Calculated properties

When InAl<sub>3</sub>BAs<sub>5</sub> (space group R3m, rhombohedral) is calculated with HSE, the theoretical lowest direct bandgap is 0.296 eV. When Hf<sub>4</sub>ZrSe<sub>8</sub>Te<sub>2</sub> (space group P3m1, trigonal) (at 4 gigapascals) is calculated with r2SCAN+rVV10, the ΔV/V is -8.973 %. We ran r²SCAN on Sc2Ti2ReAl3 (space group I-4m2) and found that its atomic volume is 17.0 Å³ per atom. When Mg<sub>4</sub>HgTe<sub>5</sub> (space group R-3m, rhombohedral) (at 1 gigapascals) is calculated with GGA-PBEsol, the density of electronic states g(E) within roughly 0.2 eV on either side of the Fermi level is 0.233 states/eV per atom.